Computed values

| Formula | Space group | Functional | Remark | Energy of mixing ΔE_mix (reference states: Cr₃Pd₂ and Fe₃Pd₂, both in space group I4/mmm) [meV atom⁻¹] |
|---|---|---|---|---|
| intermetallic CrFe₂Pd₂ | Fmmm, orthorhombic | DFT-PBEsol | doubtful: the cell and its end members may not have kept one structure | 51.41 |